| formula | case | method | remark | result |
|---|---|---|---|---|
| non-crystalline SiO₂ with 4.1 surface OH groups per square nanometer | MoCl5 adsorbed on a full inhibitor layer of pivalic acid (bound by tBuCOOH + OH* → C5H9O2* + H2O; 2.8 per nm²), 1.45 nm² of surface per supercell | transition-state theory on optB88-vdW//r²SCAN+rVV10 | not checked against measurements; one patch of a glass that a learned potential made; the slab has a lower form; with estimated vibrations | Arrhenius activation energy for molecular desorption (400 °C) 1.05 eV; lg(k_des/s⁻¹), molecular desorption, T = 250 °C 7.4; lg(k_des/s⁻¹), molecular desorption, T = 400 °C 9.7; lg(k_des/s⁻¹), molecular desorption, T = 550 °C 11.1 |
| a-Si₃N₄ surface bearing 4.3 NH₂ groups and 4.3 NH groups per nm² | bis(2,4-dimethylpentadienyl)ruthenium adsorbed on a full inhibitor layer of acetic acid (bound by AcOH + NH2* → C2H3O2* + NH3; 4.3 per nm²), 1.16 nm² of surface per supercell | transition-state theory on ωB97M-V//r²SCAN+rVV10 | not checked against measurements; one patch of a glass that a learned potential made; the slab has a lower form; with estimated vibrations | Arrhenius activation energy for molecular desorption (250 °C) 0.84 eV; lg(k_des/s⁻¹), molecular desorption, T = 150 °C 8.9; lg(k_des/s⁻¹), molecular desorption, T = 250 °C 10.9; lg(k_des/s⁻¹), molecular desorption, T = 350 °C 12.1 |
| W (110), bare | bis(cyclopentadienyl)dimethylhafnium adsorbed on a full inhibitor layer of pyridine (bound by pyridine → C5H4N* + ½ H2; 4.7 per nm²), less one molecule per cell,, 1.48 nm² of surface per supercell | transition-state theory on rev-vdW-DF2//r²SCAN+rVV10 | not checked against measurements; with estimated vibrations | Arrhenius activation energy for molecular desorption (250 °C) 0.93 eV; lg(k_des/s⁻¹), molecular desorption, T = 150 °C 6.7; lg(k_des/s⁻¹), molecular desorption, T = 250 °C 8.9; lg(k_des/s⁻¹), molecular desorption, T = 350 °C 10.3 |
| clean TiN (100) facet | tricarbonyl(2,3-dimethylbutadiene)ruthenium adsorbed, 1.16 nm² of surface per supercell | transition-state theory on r²SCAN+rVV10 | not checked against measurements | Arrhenius activation energy for molecular desorption (250 °C) 1.75 eV; base-10 logarithm of the Arrhenius A factor for non-dissociative desorption in s⁻¹ at 250 °C 20.4; lg(k_des/s⁻¹), molecular desorption, T = 150 °C -0.4; lg(k_des/s⁻¹), molecular desorption, T = 250 °C 3.6; lg(k_des/s⁻¹), molecular desorption, T = 350 °C 6.3; lg(k_des/s⁻¹), molecular desorption, T = 450 °C 8.2 |
| non-crystalline HfO₂ with 6.7 surface OH groups per square nanometer | H2O adsorbed on a full inhibitor layer of methoxytrimethylsilane (bound by SiMe3(OMe) + H* → SiC3H9* + CH4O; 2.5 per nm²), 1.19 nm² of surface per supercell | transition-state theory on r²SCAN+rVV10 | this method missed its lab check on layers' densities and losses; one patch of a glass that a learned potential made | Arrhenius activation energy for molecular desorption (250 °C) 0.91 eV; base-10 logarithm of the Arrhenius A factor for non-dissociative desorption in s⁻¹ at 250 °C 16.5; lg(k_des/s⁻¹), molecular desorption, T = 150 °C 5.7; lg(k_des/s⁻¹), molecular desorption, T = 250 °C 7.8; lg(k_des/s⁻¹), molecular desorption, T = 350 °C 9.2; lg(k_des/s⁻¹), molecular desorption, T = 450 °C 10.2 |
| Ru (0001), bare | dicarbonyl(cyclopentadienyl)(ethyl)ruthenium adsorbed on a full inhibitor layer of aniline (bound by aniline → C6H6N* + ½ H2; 1.9 per nm²), less one molecule per cell,, 1.57 nm² of surface per supercell | transition-state theory on rev-vdW-DF2//r²SCAN+rVV10 | not checked against measurements; with estimated vibrations | Arrhenius activation energy for molecular desorption (250 °C) 2.74 eV; lg(k_des/s⁻¹), molecular desorption, T = 150 °C -12.7; lg(k_des/s⁻¹), molecular desorption, T = 250 °C -6.5; lg(k_des/s⁻¹), molecular desorption, T = 350 °C -2.3 |